Computed values

We ran transition-state theory with Eckart tunneling on ωB97M-V//ωB97X-D3(BJ) on the gas-phase silylation ScCp3 + SiH4 → Sc(SiH3)Cp2 + CpH (remark: not checked against measurements) and found that its log10 of the rate constant in cm³ molecule⁻¹ s⁻¹ (100 °C, high-pressure limit) is -29.4, its log10 of the rate constant in cm³ molecule⁻¹ s⁻¹ (200 °C, high-pressure limit) is -26.0, its log10 of the rate constant in cm³ molecule⁻¹ s⁻¹ (300 °C, high-pressure limit) is -23.7 and its log10 of the rate constant in cm³ molecule⁻¹ s⁻¹ (400 °C, high-pressure limit) is -22.1.

When the gas-phase protolysis Ir(C2H4)2Cp + HCOOH → Ir(C2H4)2(HCOO) + CpH is calculated with transition-state theory with Eckart tunneling on PBE0-D3(BJ)//ωB97X-D3(BJ) (remark: the same calculation in ωB97M-V missed its lab check on rates), the log10 of the rate constant in cm³ molecule⁻¹ s⁻¹ (100 °C, high-pressure limit) is -30.9, the log10 of the rate constant in cm³ molecule⁻¹ s⁻¹ (200 °C, high-pressure limit) is -27.6, the log10 of the rate constant in cm³ molecule⁻¹ s⁻¹ (300 °C, high-pressure limit) is -25.4 and the log10 of the rate constant in cm³ molecule⁻¹ s⁻¹ (400 °C, high-pressure limit) is -23.8.

We ran transition-state theory with Eckart tunneling on ωB97M-V//ωB97X-D3(BJ) on the gas-phase proton-transfer reaction TiCl4 + N2H4 → Ti(NH2NH)Cl3 + HCl (remark: this method missed its lab check on rates) and found that its log10 of the rate constant in cm³ molecule⁻¹ s⁻¹ (100 °C, high-pressure limit) is -16.0, its log10 of the rate constant in cm³ molecule⁻¹ s⁻¹ (200 °C, high-pressure limit) is -15.6, its log10 of the rate constant in cm³ molecule⁻¹ s⁻¹ (300 °C, high-pressure limit) is -15.4 and its log10 of the rate constant in cm³ molecule⁻¹ s⁻¹ (400 °C, high-pressure limit) is -15.1.

When the gas-phase protolysis Rh(Me-amd)(CO)2 + HCOOH → Rh(HCOO)(CO)2 + HMe-amd (HMe-amd: N,N'-dimethylacetamidine, Me-amd: N,N'-dimethylacetamidinate) is calculated with transition-state theory with Eckart tunneling on PBE0-D3(BJ)//ωB97X-D3(BJ) (remark: the same calculation in ωB97M-V missed its lab check on rates; overstated, as the saddle lies below the reactants), the log10 of the rate constant in cm³ molecule⁻¹ s⁻¹ (100 °C, high-pressure limit) is -16.4, the log10 of the rate constant in cm³ molecule⁻¹ s⁻¹ (200 °C, high-pressure limit) is -16.2, the log10 of the rate constant in cm³ molecule⁻¹ s⁻¹ (300 °C, high-pressure limit) is -16.1 and the log10 of the rate constant in cm³ molecule⁻¹ s⁻¹ (400 °C, high-pressure limit) is -16.0.

When the gas-phase reaction CH3C(O)OH + SiH(OSiH3)3 → H2 + Si(OSiH3)3(OC(O)(CH3)) (second reactant: a molecular model of a hydride; surface modeled: silica) is calculated with transition-state theory with Eckart tunneling on ωB97M-V//ωB97X-D3(BJ) (remark: not checked against measurements), the log10 of the rate constant in cm³ molecule⁻¹ s⁻¹ (100 °C, high-pressure limit) is -27.0, the log10 of the rate constant in cm³ molecule⁻¹ s⁻¹ (200 °C, high-pressure limit) is -24.6, the log10 of the rate constant in cm³ molecule⁻¹ s⁻¹ (300 °C, high-pressure limit) is -23.0 and the log10 of the rate constant in cm³ molecule⁻¹ s⁻¹ (400 °C, high-pressure limit) is -21.8.

We ran transition-state theory with Eckart tunneling on PBE0-D3(BJ)//ωB97X-D3(BJ) on the gas-phase proton-transfer reaction Zn(C2H5)2 + CH3OH → Zn(C2H5)(CH3O) + C2H6 (remark: the same calculation in ωB97M-V missed its lab check on rates) and found that its log10 of the rate constant in cm³ molecule⁻¹ s⁻¹ (100 °C, high-pressure limit) is -21.3, its log10 of the rate constant in cm³ molecule⁻¹ s⁻¹ (200 °C, high-pressure limit) is -19.9, its log10 of the rate constant in cm³ molecule⁻¹ s⁻¹ (300 °C, high-pressure limit) is -18.9 and its log10 of the rate constant in cm³ molecule⁻¹ s⁻¹ (400 °C, high-pressure limit) is -18.1.

We ran transition-state theory with Eckart tunneling on ωB97M-V//ωB97X-D3(BJ) on the gas-phase oxidative addition RhCp(CO) + CH3OH → RhH(CH3O)Cp(CO) (remark: this method missed its lab check on rates; may be far slower at low pressure) and found that its log10 of the rate constant in cm³ molecule⁻¹ s⁻¹ (100 °C, high-pressure limit) is -16.8, its log10 of the rate constant in cm³ molecule⁻¹ s⁻¹ (200 °C, high-pressure limit) is -16.5, its log10 of the rate constant in cm³ molecule⁻¹ s⁻¹ (300 °C, high-pressure limit) is -16.2 and its log10 of the rate constant in cm³ molecule⁻¹ s⁻¹ (400 °C, high-pressure limit) is -16.0.

We ran transition-state theory with Eckart tunneling on ωB97M-V//ωB97X-D3(BJ) on the gas-phase reaction CH3C(O)OH + Si(CH3)(OSiH3)3 → CH4 + Si(OSiH3)3(OC(O)(CH3)) (second reactant: a molecular model of a methyl; surface modeled: a low-k organosilicate) (remark: not checked against measurements) and found that its log10 of the rate constant in cm³ molecule⁻¹ s⁻¹ (100 °C, high-pressure limit) is -36.6, its log10 of the rate constant in cm³ molecule⁻¹ s⁻¹ (200 °C, high-pressure limit) is -32.4, its log10 of the rate constant in cm³ molecule⁻¹ s⁻¹ (300 °C, high-pressure limit) is -29.6 and its log10 of the rate constant in cm³ molecule⁻¹ s⁻¹ (400 °C, high-pressure limit) is -27.5.

We ran transition-state theory with Eckart tunneling on PBE0-D3(BJ)//ωB97X-D3(BJ) on the gas-phase reaction WCl5 + B(OH)(OSiH3)2 → W(OB(OSiH3)2)Cl4 + HCl (second reactant: a molecular model of boron's hydroxyl; surface modeled: silica) (remark: not checked against measurements; strong spin-orbit coupling is left out) and found that its log10 of the rate constant in cm³ molecule⁻¹ s⁻¹ (100 °C, high-pressure limit) is -17.2, its log10 of the rate constant in cm³ molecule⁻¹ s⁻¹ (200 °C, high-pressure limit) is -16.9, its log10 of the rate constant in cm³ molecule⁻¹ s⁻¹ (300 °C, high-pressure limit) is -16.6 and its log10 of the rate constant in cm³ molecule⁻¹ s⁻¹ (400 °C, high-pressure limit) is -16.4.

We ran transition-state theory with Eckart tunneling on r2SCAN-D4//ωB97X-D3(BJ) on the gas-phase oxidative addition of CH4 to PtCl2(CO) to form PtH(CH3)Cl2(CO) (remark: the same calculation in ωB97M-V missed its lab check on rates; may be far slower at low pressure) and found that its log10 of the rate constant in cm³ molecule⁻¹ s⁻¹ (100 °C, high-pressure limit) is -20.0, its log10 of the rate constant in cm³ molecule⁻¹ s⁻¹ (200 °C, high-pressure limit) is -18.4, its log10 of the rate constant in cm³ molecule⁻¹ s⁻¹ (300 °C, high-pressure limit) is -17.3 and its log10 of the rate constant in cm³ molecule⁻¹ s⁻¹ (400 °C, high-pressure limit) is -16.5.

We ran transition-state theory with Eckart tunneling on PBE0-D3(BJ)//ωB97X-D3(BJ) on the homogeneous gas reaction in which ZrCl4 and SiH2I2 swap ligands to yield ZrCl3I and SiH2ClI (remark: not checked against measurements) and found that its log10 of the rate constant in cm³ molecule⁻¹ s⁻¹ (100 °C, high-pressure limit) is -24.9, its log10 of the rate constant in cm³ molecule⁻¹ s⁻¹ (200 °C, high-pressure limit) is -22.8, its log10 of the rate constant in cm³ molecule⁻¹ s⁻¹ (300 °C, high-pressure limit) is -21.3 and its log10 of the rate constant in cm³ molecule⁻¹ s⁻¹ (400 °C, high-pressure limit) is -20.3.

We ran transition-state theory with Eckart tunneling on PBE0-D3(BJ)//ωB97X-D3(BJ) on HCl oxidative addition at Ir(Me-amd)(CO)2 forming IrH(Me-amd)Cl(CO)2 in the gas phase (Me-amd: N,N'-dimethylacetamidinate) (remark: the same calculation in ωB97M-V missed its lab check on rates; may be far slower at low pressure) and found that its log10 of the rate constant in cm³ molecule⁻¹ s⁻¹ (100 °C, high-pressure limit) is -20.0, its log10 of the rate constant in cm³ molecule⁻¹ s⁻¹ (200 °C, high-pressure limit) is -18.7, its log10 of the rate constant in cm³ molecule⁻¹ s⁻¹ (300 °C, high-pressure limit) is -17.8 and its log10 of the rate constant in cm³ molecule⁻¹ s⁻¹ (400 °C, high-pressure limit) is -17.1.

When the gas-phase abstraction Ru(C6H6)(chd) + Cl → Ru(cyclo[CH2CHCHCHCHCH])(C6H6) + HCl (chd: 1,3-cyclohexadiene) is calculated with transition-state theory with Eckart tunneling on ωB97M-V//ωB97X-D3(BJ) (remark: not checked against measurements; in ωB97M-V at 300 °C it's limited by collisions, so only an upper bound; overstated, as the saddle lies below the reactants), the log10 of the rate constant in cm³ molecule⁻¹ s⁻¹ (100 °C, high-pressure limit) is -9.4, the log10 of the rate constant in cm³ molecule⁻¹ s⁻¹ (200 °C, high-pressure limit) is -9.4, the log10 of the rate constant in cm³ molecule⁻¹ s⁻¹ (300 °C, high-pressure limit) is -9.3 and the log10 of the rate constant in cm³ molecule⁻¹ s⁻¹ (400 °C, high-pressure limit) is -9.3.

When the gas-phase reaction between MoO2F2 and N2H4 yielding the addition product MoO(NH2NH)(OH)F2 is calculated with transition-state theory with Eckart tunneling on PW6B95-D3(BJ)//ωB97X-D3(BJ) (remark: not checked against measurements; may be far slower at low pressure), the log10 of the rate constant in cm³ molecule⁻¹ s⁻¹ (100 °C, high-pressure limit) is -22.2, the log10 of the rate constant in cm³ molecule⁻¹ s⁻¹ (200 °C, high-pressure limit) is -20.8, the log10 of the rate constant in cm³ molecule⁻¹ s⁻¹ (300 °C, high-pressure limit) is -19.7 and the log10 of the rate constant in cm³ molecule⁻¹ s⁻¹ (400 °C, high-pressure limit) is -19.0.

When the gas-phase reaction Hf(MeCp)2(CH3)2 + SiH3OH → Hf(OSiH3)(MeCp)2(CH3) + CH4 (second reactant: a molecular model of a lone silanol, in its smallest model; surface modeled: silica) is calculated with transition-state theory with Eckart tunneling on ωB97M-V//ωB97X-D3(BJ) (remark: not checked against measurements), the log10 of the rate constant in cm³ molecule⁻¹ s⁻¹ (100 °C, high-pressure limit) is -18.0, the log10 of the rate constant in cm³ molecule⁻¹ s⁻¹ (200 °C, high-pressure limit) is -17.6, the log10 of the rate constant in cm³ molecule⁻¹ s⁻¹ (300 °C, high-pressure limit) is -17.4 and the log10 of the rate constant in cm³ molecule⁻¹ s⁻¹ (400 °C, high-pressure limit) is -17.2.

When the gas-phase addition VOCl3 + H2 → VH(OH)Cl3 is calculated with transition-state theory with Eckart tunneling on ωB97M-V//ωB97X-D3(BJ) (remark: not checked against measurements; may be far slower at low pressure), the log10 of the rate constant in cm³ molecule⁻¹ s⁻¹ (100 °C, high-pressure limit) is -38.8, the log10 of the rate constant in cm³ molecule⁻¹ s⁻¹ (200 °C, high-pressure limit) is -33.4, the log10 of the rate constant in cm³ molecule⁻¹ s⁻¹ (300 °C, high-pressure limit) is -29.7 and the log10 of the rate constant in cm³ molecule⁻¹ s⁻¹ (400 °C, high-pressure limit) is -27.1.

We ran transition-state theory with Eckart tunneling on CCSD(T)//ωB97X-D3(BJ) on the gas-phase reaction CH3C(O)OH + cyclo[OSiH2OSiH2OSiH2] → CH3C(O)OSiH2OSiH2OSiH2OH (second reactant: a molecular model of a siloxane ring of three Si; surface modeled: silica) (remark: not checked against measurements) and found that its log10 of the rate constant in cm³ molecule⁻¹ s⁻¹ (100 °C, high-pressure limit) is -23.5, its log10 of the rate constant in cm³ molecule⁻¹ s⁻¹ (200 °C, high-pressure limit) is -21.7, its log10 of the rate constant in cm³ molecule⁻¹ s⁻¹ (300 °C, high-pressure limit) is -20.4 and its log10 of the rate constant in cm³ molecule⁻¹ s⁻¹ (400 °C, high-pressure limit) is -19.6.

When the gas-phase proton-transfer reaction RuCl4 + CH3OH → Ru(CH3O)Cl3 + HCl is calculated with transition-state theory with Eckart tunneling on CCSD(T)//ωB97X-D3(BJ) (remark: the same calculation in ωB97M-V missed its lab check on rates; a ground state's spin is unsure; its basis overbinds saddles with such heavy atoms, so the barrier is probably too low), the log10 of the rate constant in cm³ molecule⁻¹ s⁻¹ (100 °C, high-pressure limit) is -15.8, the log10 of the rate constant in cm³ molecule⁻¹ s⁻¹ (200 °C, high-pressure limit) is -15.3, the log10 of the rate constant in cm³ molecule⁻¹ s⁻¹ (300 °C, high-pressure limit) is -14.9 and the log10 of the rate constant in cm³ molecule⁻¹ s⁻¹ (400 °C, high-pressure limit) is -14.6.

When the gas-phase reaction Hf(CH3O)(MeCp)2(CH3) + SiH3OH → Hf(OSiH3)(CH3O)(MeCp)(CH3) + MeCpH (second reactant: a molecular model of a lone silanol, in its smallest model; surface modeled: silica; MeCpH: 1-methylcyclopentadiene) is calculated with transition-state theory with Eckart tunneling on PBE0-D3(BJ)//ωB97X-D3(BJ) (remark: not checked against measurements), the log10 of the rate constant in cm³ molecule⁻¹ s⁻¹ (100 °C, high-pressure limit) is -21.5, the log10 of the rate constant in cm³ molecule⁻¹ s⁻¹ (200 °C, high-pressure limit) is -20.3, the log10 of the rate constant in cm³ molecule⁻¹ s⁻¹ (300 °C, high-pressure limit) is -19.5 and the log10 of the rate constant in cm³ molecule⁻¹ s⁻¹ (400 °C, high-pressure limit) is -18.9.

We ran transition-state theory with Eckart tunneling on r2SCAN-D4//ωB97X-D3(BJ) on the gas-phase oxidative addition Pt(acac)2 + H2O → PtH(acac)2(OH) (acac: acetylacetonate) (remark: the same calculation in ωB97M-V missed its lab check on rates; may be far slower at low pressure) and found that its log10 of the rate constant in cm³ molecule⁻¹ s⁻¹ (100 °C, high-pressure limit) is -36.6, its log10 of the rate constant in cm³ molecule⁻¹ s⁻¹ (200 °C, high-pressure limit) is -31.7, its log10 of the rate constant in cm³ molecule⁻¹ s⁻¹ (300 °C, high-pressure limit) is -28.4 and its log10 of the rate constant in cm³ molecule⁻¹ s⁻¹ (400 °C, high-pressure limit) is -26.0.

When the gas-phase abstraction Mo(N(CH3)2)4 + OH → Mo(CH3NCH2)(N(CH3)2)3 + H2O is calculated with transition-state theory with Eckart tunneling on PBE0-D3(BJ)//ωB97X-D3(BJ) (remark: not checked against measurements; in ωB97M-V at 300 °C it's limited by collisions, so only an upper bound; spin-contaminated; part of the path wasn't followed, so the barrier may be higher; overstated, as the saddle lies below the reactants), the log10 of the rate constant in cm³ molecule⁻¹ s⁻¹ (100 °C, high-pressure limit) is -9.3, the log10 of the rate constant in cm³ molecule⁻¹ s⁻¹ (200 °C, high-pressure limit) is -9.2, the log10 of the rate constant in cm³ molecule⁻¹ s⁻¹ (300 °C, high-pressure limit) is -9.2 and the log10 of the rate constant in cm³ molecule⁻¹ s⁻¹ (400 °C, high-pressure limit) is -9.1.

When the abstraction reaction SiH2Cl2 + H → SiHCl2 + H2 in the gas phase is calculated with transition-state theory with Eckart tunneling on r2SCAN-D4//ωB97X-D3(BJ), the log10 of the rate constant in cm³ molecule⁻¹ s⁻¹ (100 °C, high-pressure limit) is -9.1, the log10 of the rate constant in cm³ molecule⁻¹ s⁻¹ (200 °C, high-pressure limit) is -9.2, the log10 of the rate constant in cm³ molecule⁻¹ s⁻¹ (300 °C, high-pressure limit) is -9.3 and the log10 of the rate constant in cm³ molecule⁻¹ s⁻¹ (400 °C, high-pressure limit) is -9.3.

We ran transition-state theory with Eckart tunneling on PW6B95-D3(BJ)//ωB97X-D3(BJ) on the gas-phase oxidative addition Rh(acac)(cod) + HCl → RhH(acac)(cod)Cl (acac: acetylacetonate, cod: 1,5-cyclooctadiene) (remark: the same calculation in ωB97M-V missed its lab check on rates; may be far slower at low pressure) and found that its log10 of the rate constant in cm³ molecule⁻¹ s⁻¹ (100 °C, high-pressure limit) is -22.2, its log10 of the rate constant in cm³ molecule⁻¹ s⁻¹ (200 °C, high-pressure limit) is -20.3, its log10 of the rate constant in cm³ molecule⁻¹ s⁻¹ (300 °C, high-pressure limit) is -19.1 and its log10 of the rate constant in cm³ molecule⁻¹ s⁻¹ (400 °C, high-pressure limit) is -18.2.

When the gas-phase reaction Hf(CH3)2Cp2 + SiH3OH → Hf(OSiH3)(CH3)2Cp + CpH (second reactant: a molecular model of a lone silanol, in its smallest model; surface modeled: silica) is calculated with transition-state theory with Eckart tunneling on PBE0-D3(BJ)//ωB97X-D3(BJ) (remark: not checked against measurements; part of the path wasn't followed, so the barrier may be higher), the log10 of the rate constant in cm³ molecule⁻¹ s⁻¹ (100 °C, high-pressure limit) is -23.6, the log10 of the rate constant in cm³ molecule⁻¹ s⁻¹ (200 °C, high-pressure limit) is -21.8, the log10 of the rate constant in cm³ molecule⁻¹ s⁻¹ (300 °C, high-pressure limit) is -20.7 and the log10 of the rate constant in cm³ molecule⁻¹ s⁻¹ (400 °C, high-pressure limit) is -19.8.